## Co2Pd5AlS2 [I4/mmm]
r²SCAN results
total magnetic moment per atom: 0.3 μB/atom

## Ru2SiO7 [C2/c]
r²SCAN+rVV10 results
formation energy from the elements: -1.6 eV atom⁻¹

## Ca2La4Ni3N6 [I4/mmm]
r²SCAN results
largest atomic magnetic moment: 0.56 μB
saturation magnetic polarisation Js: 0.00 T
absolute spin polarisation at the Fermi level: 0.00 %
E(lowest non-FM order) − E(FM): -87 meV per magnetic atom

## Cu2CoScO5 [Pc]
r²SCAN+U results
calculated density: 5.33 g/cm³
E_hull (compound itself excluded from the hull): 64 meV per atom

## cubic Ni2B [Fm-3m]
r²SCAN results
calculated density: 7.62 g/cm³
E_hull (compound itself excluded from the hull): 38 meV per atom
cohesive energy: 5.42 eV atom⁻¹
N(EF): 0.40 per eV per atom
lab value: Ni2B (CuAl2 type, I4/mcm): density = 7.9 g/cm³

## triclinic Ta3O4N [P-1]
r²SCAN results
calculated density: 10.67 g/cm³
E_hull (compound itself excluded from the hull): 101 meV per atom
cohesive energy: 7.42 eV atom⁻¹
N(EF): 0.17 per eV per atom

## monoclinic Ni3VP3 [P21/m]
r²SCAN+rVV10 results
average volume per atom: 12 Å3/atom

## CsBaSi2NH6F22 [P1]
r²SCAN results
formation energy from the elements: -2.3 eV atom⁻¹

## trigonal NiS2 [P-3m1]
r²SCAN+rVV10 results
calculated density: 4.35 g/cm³
cohesive energy: 4.03 eV atom⁻¹
N(EF): 0.406 per eV per atom
lab value: NiS2 (vaesite, Pa-3): density = 4.47 g/cm³ (from X-ray cell)

## monoclinic CrScO2 [P2/c]
r²SCAN results
calculated density: 4.07 g/cm³
E_hull (compound itself excluded from the hull): 189 meV per atom
cohesive energy: 6.03 eV atom⁻¹

## orthorhombic TiScMnS4 [Imma], (211) surface
r²SCAN results
specific surface energy: 0.7 J m-2

## triclinic CuSnO6H6 [P-1]
HSE06 results
calculated minimum direct band gap: 3.86 eV

## triclinic SnZr2O5 [P-1]
r²SCAN+rVV10 results
formation energy from the elements: -3.2 eV atom⁻¹

## tetragonal MnSr3O5 [I4/mmm]
r²SCAN+U results
largest atomic magnetic moment: 2.41 μB
saturation magnetic polarisation Js: 0.00 T
E(lowest non-FM order) − E(FM): -6 meV per magnetic atom

## K2O [Pnma]
PBEsol results
B0: 26 GPa

## tetragonal MoGeBi [I4/mmm]
r²SCAN+rVV10 results
formation energy from the elements: 0.1 eV atom⁻¹

## monoclinic Co7K9O16 [C2]
r²SCAN+U results
calculated density: 3.33 g/cm³
E_hull (compound itself excluded from the hull): 63 meV per atom

## Mg2Fe3SbO9 [P63/mcm]
r²SCAN+U, by a search for non-collinear orders results
M_tot (noncollinear): 0.00 μB per formula unit

## NiTh4N4 [P4/nmm], (001) surface, no spin
r²SCAN results
specific surface energy: 1.2 J m-2

## Mg4(BH4)(BO3)2F [C2/c]
r²SCAN+rVV10 results
total magnetic moment per atom: 0.0 μB/atom

## tetragonal Al2MnCrTi4 [P-4m2]
r²SCAN results
B0: 105 GPa

## tetragonal CrSe [P4/nmm], (001) surface
r²SCAN+rVV10 results
specific surface energy: 0.2 J m-2

## tetragonal CdLi2SiTe4 [I-42m]
r²SCAN+rVV10 results
calculated energy band gap: 1.7 eV

## hexagonal Fe3Ta2Ge [P63/mmc]
r²SCAN results
formation energy from the elements: -0.2 eV atom⁻¹